First-principles data

We ran r2SCAN meta-GGA on Cl6CrRbV (P-31c) (+1% biaxial strain in the (0001) plane) and found that its volume is 28.3 Å³ per atom.
We ran DFT (PBEsol) on Ga3Y (Pm-3m) and found that its lowest optical phonon at the zone centre (negative if imaginary) is 90.54 cm⁻¹.
We ran TM on Ta2SnO6 (C2/m) (-1.6% biaxial strain in the (001) plane) and found that its calculated band gap is 2.30 eV.
We ran r2SCAN meta-GGA on Sr3WO6 (C2/m) and found that its calculated smallest direct gap is 3.577 eV.
We ran r2SCAN+D3(BJ)-ATM+SOC on Cd2SrTe4Y (Imma) (Imma order with 62% unlike pairs) (remark: doubtful: it includes the strain energy of another functional's geometry) and found that its energy relative to the P2/m order is -7.947 meV/atom.
We ran DFT (PBEsol) on Cs2RbCuF6 (Fm-3m) and found that its volume is 18.8 Å³ per atom.
We ran r2SCAN meta-GGA on KO4Se (P-1) (+2.25% uniaxial strain along [100]) (remark: doubtful: it relaxed to a cell whose proportions differ from the given one's by over 8%) and found that its energy relative to the unstrained cell is 0.234 meV/atom and its uniaxial stress, positive in tension is 0.330 GPa.
We ran PET-OMAD-S (machine-learned potential) on Cd2HgSn2Te5 (P-1) (P-1 order with 56% unlike pairs) and found that its volume is 28.3 Å³ per atom.
When Se6SnTe2Zr3 (P3m1) (at 4.5 GPa) is calculated with mBEEF, the density of states within about 0.4 eV of the Fermi level is 0.212 states/eV per atom.
When C12O12Ru4S4 (I-43m) is calculated with rVV10 (remark: doubtful), the hole mass (harmonic mean over directions) is 6.100 m_e.
When beta-CNb2 (P-31m) (-2% uniaxial strain along [11-20]) is calculated with r2SCAN meta-GGA, the volume is 13.9 Å³ per atom.
We ran DFT (PBEsol) on Cs2NaVI6 (P-3m1) and found that its magnetic moment is 0.20 μB per atom.
When MgPdPt4Sb (P4/mmm) is calculated with rev-vdW-DF2 (remark: doubtful: it includes the strain energy of another functional's geometry), the formation energy is -0.47 eV per atom.
We ran vdW-DF2 on S6SnW2 (P3m1) (-1% biaxial strain in the (0001) plane) and found that its density of states within about 0.2 eV of the Fermi level is 0.071 states/eV per atom.
When Ag2F4O2Ru (C2/m) is calculated with DFT-LDA, the volume is 13.6 Å³ per atom.
When B1 ClTl (-1% biaxial strain in the (110) plane) is calculated with GAM, the energy relative to the unstrained cell is 0.866 meV/atom and the mean in-plane stress, positive in tension is -0.287 GPa.
When Al2TaZn (I-4m2) is calculated with r2SCAN meta-GGA, the volume is 15.5 Å³ per atom.
We ran HSE06+D3(BJ) on C11H20As2O3 (P1) (remark: doubtful: it includes the strain energy of another functional's geometry) and found that its formation energy is -0.23 eV per atom.
We ran mBEEF on Ag2Au5Fe (I4/mmm) and found that its calculated band gap is 0.00 eV.
We ran r2SCAN meta-GGA on ZrHf4Co (P4/mmm) and found that its calculated band gap is 0.00 eV.
We ran DFT (PBEsol) on LiLuNiSn (F-43m) (remark: without LO-TO splitting) and found that its highest zone-center phonon is 403 cm⁻¹.
When As2CdCuLa (P3m1) is calculated with DFT (PBEsol) (remark: doubtful: the gap is so narrow that the bands may be inverted), the hole mass (harmonic mean over directions) is 0.197 m_e.
We ran PET-MAD-S 1.6 (machine-learned potential) on Ti2GaN (P63/mmc) (+1.6% uniaxial strain along [1-100], other dimensions held) and found that its energy relative to the unstrained cell is 2.621 meV/atom and its uniaxial stress, positive in tension is 4.045 GPa.
When Ni3Te4 (C2/m) (on the lattice of Sn3Te4) is calculated with HSE06 hybrid DFT (remark: doubtful), the density of states within about 0.2 eV of the Fermi level is 0.576 states/eV per atom.